compound, symmetry, system, theory, result
WN, P63/mmc, -, AM05, density of states within about 0.2 eV of the Fermi level 0.409 states/eV per atom; mean Fermi velocity 7.906 10⁵ m/s
PdAu3In, P3m1, -, r²SCAN, density of states within about 0.2 eV of the Fermi level 0.333 states/eV per atom
TaPtS4, P2/m, at 1 GPa, PBE+D3(BJ), density of states within about 0.2 eV of the Fermi level 0.565 states/eV per atom
cubic stannic sulfide (SnS2), No. 225, -, GGA-PBEsol, density of states within about 0.2 eV of the Fermi level 0.940 states/eV per atom